Simulation summary

formula, space group, theory, crystal density [g/cm3], energy above the lowest-energy combination of other phases [meV per atom], cohesive energy [eV atom⁻¹]
rhombohedral Rb4BeP2, R-3m, r2SCAN+rVV10, 2.77, -62, 2.53